First-principles data

r2SCAN+rVV10 predicts that a shorted capacitor of wurtzite Al0.67Sc0.33N (0001) between Ti-ended TiN(111) electrodes (8 cation planes thick, ordered alloy with zigzag chains of the rarer cation, rock-salt TiN strained to fit the film, abrupt single-domain model, with Sc in place of all the outermost cations at its top interface, polarized toward the top interface, at the interface that the polarization points toward) (remark: not checked against measurements; the electrode is strained by up to 5.6%; the film reconstructed here) has a density of atomic contacts across the interface between film-side N and electrode-side Ti of 10.9 per nm², a minimum d(N–Ti) across the interface (film N, electrode Ti) of 2.12 Å, an average N(film)–Ti(electrode) contact distance of 2.12 Å, a density of atomic contacts across the interface between film-side Sc and electrode-side Ti of 43.4 per nm², a minimum d(Sc–Ti) across the interface (film Sc, electrode Ti) of 2.92 Å and an average Sc(film)–Ti(electrode) contact distance of 3.45 Å.